Computed values

According to PBEsol, ZnGa2SnN4 (Pm) has an elastic Debye temperature of 516.1 K.

At the r²SCAN level, cubic Mn2RuSn (F-43m) (+−+− spin arrangement) shows a density of states within about 0.4 eV of the Fermi level of 0.585 states/eV per atom and a largest spin moment on one atom of 3.843 μB.

At the PBEsol level, trigonal CsHgTlCl6 (P312) shows an electron effective mass of 0.86 electron masses.

At the PBEsol level, UNiGa5 (P4/mmm) (remark: not the ground state; without LO-TO splitting) shows a highest zone-center phonon of 247 cm⁻¹.

According to SCAN+rVV10, trigonal InGa3P2As2 (P3m1) has a volume of 22.6 Å³ per atom.

According to HSE06, ScInO3 (P2/m) has a lattice constant a of 5.208 Å, a lattice constant b of 3.487 Å, a lattice constant c of 11.00 Å, a density of 3.456 g/cm³, a mean distance to the nearest neighbour of 1.959 Å and a β of the conventional cell of 90.25 °.

At the HSE06 level, Cd3HgSeTe3 (P3m1) shows a volume of 33.6 Å³ per atom.

According to SevenNet-0 (machine-learned potential), cubic Sc2GeTe4 (Fd-3m) has a bulk modulus of 37 GPa.

At the r²SCAN level, orthorhombic CaNi5AlGa (Cmcm) shows a volume of 13.0 Å³ per atom.

According to rigid-ion Morse (force field), tetragonal TiGeO4 (I-4m2) has a shear modulus (Hill average) of 92.62 GPa, a Young's modulus (Hill average) of 242.6 GPa, an elastic constant C11 of 380.2 GPa, an elastic constant C12 of 171.4 GPa, an elastic constant C13 of 158.3 GPa and an elastic constant C33 of 238.6 GPa.

According to BLYP, rhombohedral Mg2Fe3In (R-3m) (remark: doubtful: it includes the strain energy of another functional's geometry) has a formation energy of 0.19 eV per atom.

At the r²SCAN level, orthorhombic InCu5Sn2 (Pmm2) shows a volume of 16.2 Å³ per atom.

According to optB88-vdW, monoclinic C16H6S6 (C2/c) has a hole mass (harmonic mean over directions) of 1.342 m_e.

According to LDA, RuCoNi (P3m1) has a formation energy of 0.13 eV per atom.

According to LDA+U, CaCrF5 (Immm) has a largest spin moment on one atom of 2.772 μB.

According to SCAN+rVV10, Mg4Pt3In (P4/mmm) has a density of states within about 0.2 eV of the Fermi level of 0.284 states/eV per atom.

According to PBEsol, tetragonal Sr4Bi2O (I4mm) has an elastic constant C33 of 51.88 GPa, an elastic constant C44 of 22.01 GPa, a Poisson's ratio (Hill average) of 0.230, a longitudinal speed of sound in a polycrystal of 3.447 km/s, a transverse speed of sound in a polycrystal of 2.042 km/s and an elastic Debye temperature of 214.7 K.

According to PBEsol, trigonal TiWMn4 (P-3m1) (remark: without LO-TO splitting) has a highest zone-center phonon of 352 cm⁻¹.

According to PBEsol, TiMoNiAl5 (P2) has a volume of 14.5 Å³ per atom.

Experiment gives CdTe (F-43m) a refractive index of 2.67 (infrared). According to r²SCAN, CdTe (Pm-3m) has a reflectance at 589 nm of 48.46 %, a refractive index at 589 nm of 2.134, an extinction coefficient at 589 nm of 2.596, a refractive index at 193 nm of 1.388 and an extinction coefficient at 193 nm of 2.105.

At the vdW-DF3-opt2 level, hexagonal Zr6GaSi (P-6m2) shows a density of states within about 0.2 eV of the Fermi level of 0.654 states/eV per atom.

According to rVV10, rhombohedral CS14 (R-3m) (P = 2 GPa) has an electron effective mass of 0.46 electron masses.

At the r²SCAN level, tetragonal Cd4ZnS5 (I-4m2) (-2.4% biaxial strain parallel to (001)) shows a volume of 23.8 Å³ per atom.

At the HSE06 level, NaHg2AlS4 (I-42m) shows a theoretical band gap of 2.00 eV.

At the rev-vdW-DF2 level, Pd2GeS6 (C2/m) shows a theoretical band gap of 0.36 eV.

At the Stillinger-Weber (force field) level, trigonal Cd2Zn6S5Te3 (P3m1) shows a bulk modulus of 90 GPa.

According to PBEsol, tetragonal Pb4SnS3Se2 (I4/mmm) (P = 1 GPa) has a volume of 25.9 Å³ per atom.

At the PBEsol level, Pb2LaNbO6 (C2/m) shows a theoretical band gap of 1.87 eV.

According to HSE06@PBE, Ga2SeS (R3m) has a theoretical smallest direct gap of 2.072 eV.

According to SevenNet-0 (machine-learned potential), orthorhombic TaMoRuRh5 (Pmm2) has a lowest optical phonon at the zone centre (negative if imaginary) of 28.33 cm⁻¹.

At the rMS-RPBEl level, InGe2Te3 (Immm) (+1.5% biaxial strain in the (001) plane) shows a theoretical band gap of 0.00 eV.

According to rev-vdW-DF2, cubic NbSe2 (Pa-3) has a formation energy of -0.44 eV per atom.